Calculated properties

Nb2Mn3Ge in R-3m, rhombohedral, neutral antisite germanium on the niobium sublattice (Ge_{Nb}), 24-atom cell | DFT (r2SCAN) | density of electronic states g(E) within roughly 0.4 eV on either side of the Fermi level: 0.705 states/eV per atom | spin polarization around the Fermi energy: -3.08 % | maximum spin magnetic moment on a single atom: 2.435 Bohr magnetons